Within r2SCAN+D3(BJ), a neutral tellurium self-interstitial (Te_{i}) in Se2Te in No. 5 (24-atom cell, Te-rich) is found to have a defect formation enthalpy ΔH_f of 1.8 eV.
A neutral vacancy on the phosphorus sublattice (V_{P}) (site 2 of 2) in As2Ga4InP3 in No. 119 (30-atom cell, from the pure elements) was studied in SOGGA11 (remark: doubtful: it includes the strain energy of another functional's geometry), where its defect formation enthalpy ΔH_f equals 3.1 eV.
A neutral La vacancy (site 4 of 5) in La14YAl in P4/mmm (32-atom cell, from the pure elements) was studied in DFT (PBEsol), where its defect formation enthalpy ΔH_f equals 1.5 eV.
A neutral H interstitial in HfSn3O8 in Immm (24-atom cell, from the pure elements) was studied in mBEEF (remark: doubtful: the cell isn't fully relaxed), where its defect formation enthalpy ΔH_f equals 1.8 eV.